DFT results

r2SCAN+rVV10 run on short-circuited RhAl/KNbO3/RhAl (001) heterostructure with Rh-terminated RhAl and with KNbO3 in the tetragonal P4mm phase, monodomain ferroelectric of 17 cation planes with KO terminations, CsCl-type RhAl epitaxially strained to it, atomically sharp interfaces, planes counted from the interface with negative bound polarization charge (remark: not checked against measurements; the electrode is strained by up to 5.6%) finished: out-of-plane polar cation-anion offset in cation plane 1 = 0.37 Å, out-of-plane polar cation-anion offset in cation plane 2 = 0.05 Å, out-of-plane polar cation-anion offset in cation plane 3 = 0.09 Å, out-of-plane polar cation-anion offset in cation plane 4 = 0.10 Å, out-of-plane polar cation-anion offset in cation plane 5 = 0.06 Å, out-of-plane polar cation-anion offset in cation plane 6 = 0.10 Å
r2SCAN on r2SCAN+rVV10 geometries run on Al-for-Hf substitution at the (010)-plane 180° ferroelectric domain wall in o-phase (Pca2_1) HfO2, with the tetragonal pattern reversed and the polar layers in register, which is locally Pbca, charge -1, defect at (0, 0, 0) of the non-polar parent's cell, one defect per 53 Å² of wall, wall moving with oxygen staying in its cation tetrahedron (remark: not checked against measurements; uncorrected for its images' field, which can attract the wall) finished: barrier for the wall to step through the defect (easier direction) = 1.652 eV, barrier for the wall to step through the defect (harder direction) = 1.905 eV, highest overall climb for the wall to pass the defect (easier direction) = 2.075 eV, highest overall climb for the wall to pass the defect (harder direction) = 2.075 eV
RPBE//rev-vdW-DF2 run on dissociation of adsorbed CH3CH2OH into adsorbed CH3CHOH and H on Br-precovered Mo(110) (5.3 Br atoms per nm²), periodic surface cell of 1.12 square nanometres (remark: not checked against measurements; the layer rearranges into a higher form than its reference, and a lower one may exist) finished: reaction energy (each species adsorbed separately) = 0.57 eV
r2SCAN run on NiSi (Pnma), H trapped at a vacancy of Si, H next to 3 Ni finished: vibrational energy ħω of H in the fixed host (lowest of three modes) = 87 meV, vibrational energy ħω of H in the fixed host (middle of three modes) = 88 meV, vibrational energy ħω of H in the fixed host (highest of three modes) = 154 meV
HSE06 run on an O vacancy near the interface of amorphous HfO2 on amorphous InGa3Zn2O8, 0.9 Å into the amorphous HfO2 from interface 2, at a site bonded to 2 Hf + 1 Zn (remark: one site in one model; one charge is only metastable; not converged with the cell's size; this method missed its lab check; includes rebonding) finished: vertical level above valence band of amorphous InGa3Zn2O8 (charge 0 to +1) = 1.42 eV, relaxation energy after the vertical transition (charge 0 to +1) = 1.49 eV, mass-weighted displacement ΔQ between the charge states (+1/0) = 11.6 amu^½ Å
scalar-relativistic CCSD(T) run on neutral Ga atom interacting with a neutral As atom in vacuum, pair energy minus the sum of the isolated-atom energies, lowest state found (remark: not checked against measurements) finished: interaction energy (0.7 Å apart) = 530.2 eV, interaction energy (0.8 Å apart) = 297.9 eV, interaction energy (0.9 Å apart) = 171.5 eV, interaction energy (1 Å apart) = 102.7 eV, interaction energy (1.1 Å apart) = 63.45 eV, interaction energy (1.2 Å apart) = 39.89 eV
ωB97X-D3(BJ) run on the transition state of the gas-phase ligand exchange HfCl4 + Si2H6 → HfHCl3 + SiH3SiH2Cl, singlet path finished: magnitude of the imaginary frequency = 192 cm-1, Hf-Si distance (additional bond between the two reactants) = 3.18 Å, Hf-Si Mayer bond order (additional bond between the two reactants) = 0.18, Hf-H distance (additional bond between the two reactants) = 2.33 Å, Hf-H Mayer bond order (additional bond between the two reactants) = 0.15, total Hirshfeld charge on the first reactant's atoms = -0.06 e
transition-state theory on optB88-vdW//r2SCAN+rVV10 run on amorphous Al2O3 with 7.2 OH per nm², MoO2Cl2 adsorbed on a full inhibitor layer of methanethiol (bound by MeSH + OH* → CH3S* + H2O; 4.5 per nm²), 1.11 nm² cell, gas at 10 Pa (remark: not checked against measurements; one patch of a glass that a learned potential made; the slab has a lower form; with estimated vibrations) finished: log10 of the equilibrium fractional coverage by the intact molecule, ignoring reactions (400 °C) = -5.6
RPBE run on Al at the coincidence interface of Cu(111) with Ta-terminated rock-salt TaN(111), one solute atom per 0.72 nm², matched at 13:9 surface cells, rotated by 13.9°, TaN strained by -2.3% and -2.3% (remark: the same calculation in r2SCAN missed its lab check; an idealized interface, with no sites tried inside the TaN; the partner has distorted; the conductor would break within itself first) finished: Rice-Wang change in the work of separation per solute atom (negative if embrittling) (solute on the Cu fracture surface) = 0.11 eV
r2SCAN run on amorphous mixed oxide of indium, gallium and zinc in the atomic proportions 1:2:1, In atom (neighbours O at 2.05, 2.09, 2.17, 2.17 and 2.28 Å; nearest metal In at 2.92 Å; 2.22 Å from the defect) at an O vacancy (charge +1; the missing O was bonded to 3 In; nearest metals In at 2.0 Å, In at 2.2 Å, In at 2.8 Å, Ga at 3.3 Å and Ga at 3.9 Å) (remark: not checked against measurements; a learned potential made the glass; this method's Ga and In couplings were 30 to 70% too small in two measured radicals; the isotropic part lacks core polarization; this form is never the stable one in HSE06) finished: isotropic ¹¹⁵In hyperfine coupling = 1029 MHz, principal ¹¹⁵In hyperfine value (smallest in size) = 979 MHz, principal ¹¹⁵In hyperfine value (middle in size) = 982 MHz, principal ¹¹⁵In hyperfine value (largest in size) = 1127 MHz
LAK on r2SCAN geometries run on beta-Ga2O3 (C2/m) containing 1.6×10²¹ chlorine atoms per cubic centimeter in place of 2.78% of its oxygen atoms, neutral dopant in a periodic supercell, site coordinated by 3 Ga (1 tetrahedral), undoped r2SCAN lattice parameters, Cs site symmetry, without SOC (remark: not checked against measurements) finished: shift of the valence band edge on doping (aligned at the host's cores) = -0.009 eV, spectral weight kept by the valence band edge = 93 %, share of the valence band edge on Cl = 2.2 %, shift of the conduction band edge on doping (aligned at the host's cores) = 0.005 eV, spectral weight kept by the conduction band edge = 97 %, share of the conduction band edge on Cl = 1.1 %
harmonic transition-state theory on rev-vdW-DF2 run on surface reaction Rh(CH2CHCH2)2_ads → Rh(CH2CHCH2)_ads + CH2CHCH2_ads at the Al/Rh-terminated (110) surface of RhAl (remark: this method missed its lab check on barriers) finished: log10 of the forward rate constant in s⁻¹ (200 °C) = 6.6, log10 of the forward rate constant in s⁻¹ (300 °C) = 7.9, log10 of the forward rate constant in s⁻¹ (400 °C) = 8.9, log10 of the backward rate constant in s⁻¹ (300 °C, per site at unit coverages) = 8.0
HSE06 run on N_i in a supercell of amorphous Al2O3 between TiN(001) electrode slabs, 1.7 Å from the outermost atomic plane of the electrode at interface 1, 8.6×10¹³ cm⁻² (remark: one site in one model) finished: number of Bader electrons that the electrode gains from the defect = -1.63, Bader charge of the N atom = -1.87 e
harmonic transition-state theory on RPBE//rev-vdW-DF2 run on reaction Ru(EtCp)(dmpd)* → Ru(CH3C(CH)CHC(CH2)CH3)(EtCp)* + H* on Ru(0001) precovered with 1.3 (EtCp) per nm², 1.59 nm² cell, dmpd: 2,4-dimethylpentadienyl (remark: the barrier may be too high, as the path starts above the reactants' lowest state; any barrier to entering the layer is left out; may be too fast, as any rise to the separated fragments isn't counted) finished: log10 of the reaction probability per collision from the gas (300 °C, if the layer doesn't block it) = -26.9
PBEsol run on o-ZrO2 (Pca2₁, polar), (101) layer biaxially strained by -1% (remark: not checked against measurements) finished: calculated band gap = 3.86 eV
RPBE//r2SCAN+rVV10 run on otherwise H-passivated 4H-SiC(000-1) surface with bilayer-high steps, reaction H(g) + Cl* → HCl(g) (abstraction by a radical) at a surface Si atom at a step's edge, with an H-terminated Si neighbour, 2.62 nm² supercell (remark: not checked against measurements) finished: adsorption energy before reaction (negative if bound) = 0.09 eV, reaction energy (from the separated reactants to the separated products) = -0.23 eV, reaction energy (from the separated reactants to the adsorbed products, before desorption) = -0.17 eV, desorption energy of the gaseous product = -0.06 eV
r2SCAN on HSE06 geometries run on α-quartz SiO2, Cu_i–N_O center, charge -1, spin 1/2, about C1 symmetry, nucleus: O with 2 Si at 1.61 to 1.62 Å, 3.11 Å from the atom with the most spin (remark: this charge is never the stable one) finished: quadrupole coupling eQVzz/h of ¹⁷O = -5.43 MHz, net spin on the atom (in its Voronoi cell) = 0.011 electrons
LDA run on layered hexagonal (held flat) Al0.67Sc0.33N with B on 4.17% of the cation sites, stress-free, one quasi-random Al30Sc16B2N48 cell (remark: not checked against measurements) finished: lattice constant a = 3.379 Å, lattice constant c = 4.278 Å
PBEsol on r2SCAN geometries run on Ti2N (P42/mnm), Mo migration by the vacancy mechanism, on Ti's site, paired with a vacancy of Ti (remark: not checked against measurements) finished: solute-vacancy binding energy (positive if they attract) = 0.23 eV
ωB97M-V//r2SCAN+rVV10 run on amorphous AlF3, reaction Al* + F* + HNMe2(g) → Al(NMe2)* + HF(g) at a top Al atom (originally bonded to 5 F), 1.39 nm² cell (remark: not checked against measurements; one site of one small amorphous model) finished: reaction energy of the ligand's uptake = 0.87 eV
binary-encounter-Bethe (BEB) theory on Hartree-Fock orbitals with an ωB97M-V threshold run on gaseous Et2S, name: diethyl sulfide (remark: not checked against measurements) finished: electron energy at the peak of the ionization cross section = 70 eV
ωB97X-D3(BJ) run on gaseous AlBr3(C2H4)⁺, doublet, cation of: tribromo(ethylene)aluminium finished: shortest Al-Br distance (center to ligand) = 2.191 Å, longest Al-Br distance (center to ligand) = 2.317 Å, shortest Al-C distance (center to ligand) = 2.364 Å, longest Al-C distance (center to ligand) = 2.371 Å, smallest Br-Al-Br angle = 77 degrees, largest Br-Al-Br angle = 126 degrees
PBEsol on r2SCAN+rVV10 geometries run on perovskite SrTiO3 with 1 Ti replaced by Si in a supercell of 4 formula units, stress-free P4/m crystal, a ≤ b ≤ c along the pseudocubic cell edges (remark: this method missed its lab check) finished: optical permittivity along a = 5.78, optical permittivity along b = 5.78, optical permittivity along c = 5.72
rev-vdW-DF2 run on phosphorus atom adsorbed on the Si termination of CoSi2(111), 2.0 phosphorus atoms per square nanometre, energetically most favourable site (remark: this method missed its lab check on pure metals; the thin clean slab is slightly more stable with its upper planes slid) finished: adsorption energy (P taken from gaseous PH3 minus 3/2 H2, negative if exothermic) = -0.63 eV
rev-vdW-DF2 on r2SCAN+rVV10 geometries run on borosilicate glass with an atomic ratio B:Si = 4:15 (modeled as Si30B8O72), reaction Si-O + H2O → Si-OH + H-O of one molecule with one Si-O bond, attack on the Si of an SiO4 unit at one 1.62 Å bond chosen for a low saddle point, leaving O shared by 2 Si with a bridging angle of 149° (remark: not checked against measurements; the glass is a bond-switching model) finished: energy of the molecule beside the bond before it reacts (relative to the free gas and the empty glass) = -0.09 eV
transition-state theory on rev-vdW-DF2//r2SCAN+rVV10 run on H-covered Si(001)-(2×1) with unrebonded SB step edges, apart from the reacting sites, reaction Br* + H* → HBr(g) (recombinative desorption) at two neighbouring atoms of a step's edge (Ge-Br and Ge-H), 4.73 nm² simulation cell (remark: r2SCAN+rVV10 missed its lab check on barriers; a spin crossing wasn't calculated; a state with two lone dangling bonds may have a lower, spin-polarized form; the products lie above the transition state; the saddle may be that of another motion) finished: log10 of the rate constant of crossing the barrier in s⁻¹ (400 °C) = -2.1, log10 of the rate constant of crossing the barrier in s⁻¹ (600 °C) = 1.4, log10 of the rate constant of crossing the barrier in s⁻¹ (800 °C) = 3.6, log10 of the rate constant of crossing the barrier in s⁻¹ (1000 °C) = 5.2
r2SCAN+SOC + Boltzmann transport with a constant mean free path run on CaPd2As2 (calcium palladium arsenide) (I4/mmm), relaxed using the r2SCAN functional (remark: the same calculation in r2SCAN missed its lab check) finished: ordinary weak-field Hall coefficient at 295 K (negative if electron-like) (field along a) = -0.413 ×10⁻¹⁰ m³/C, ordinary weak-field Hall coefficient at 295 K (negative if electron-like) (field along c) = -0.416 ×10⁻¹⁰ m³/C, ordinary weak-field Hall coefficient at 295 K (negative if electron-like) (averaged over directions) = -0.414 ×10⁻¹⁰ m³/C
DD-r2SCAN run on diamond-cubic Ge (Fd-3m), Se on Ge's site, net spin 1 μB at charge +1 and 0 μB at charge 0 (remark: such values missed their lab check) finished: vertical emission energy if radiative (electron capture at charge +1) = 0.21 eV, vertical photoionization energy (electron release from charge 0) = 0.22 eV, vertical emission energy if radiative (hole capture at charge 0) = 0.48 eV, vertical photoionization energy (hole release from charge +1) = 0.50 eV
ωB97M-V//ωB97X-D3(BJ) run on gas-phase dissociation c-C4H6F2⁺ → C4H5F2 (SMILES FC1(F)[CH]CC1) + H⁺, parent molecule: 1,1-difluorocyclobutane (remark: not checked against measurements) finished: dissociation energy at 0 K = 7.63 eV
CCSD(T)//ωB97X-D3(BJ) run on gaseous Os(OH), name: hydroxoosmium (remark: not checked against measurements; includes a large, rough spin-orbit shift) finished: vertical ionization energy = 8.44 eV
r2SCAN run on amorphous In2O3, In atom (with a share of the trapped electrons; neighbours O at 2.16, 2.19, 2.24, 2.28 and 2.36 Å; nearest metal In at 3.07 Å; 1.8 Å from the defect) at an O vacancy (charge 0; the missing O was bonded to 4 In; nearest metals In at 1.6 Å, In at 1.8 Å, In at 2.4 Å, In at 2.5 Å and In at 3.7 Å) (remark: a learned potential made the glass) finished: gain of s electrons in the atom's sphere (relative to the same atom without the defect) = 0.07
TASK on r2SCAN geometries run on ScN (scandium nitride) (Fm-3m), anion-plane coherent twin interface on (111), repeat distance 28 Å (remark: not checked against measurements; a shift away from the gap comes only from the repetition) finished: calculated band gap narrowing = 0.062 eV, valence band edge relative to the perfect crystal's = 0.146 eV, conduction band edge relative to the perfect crystal's = 0.084 eV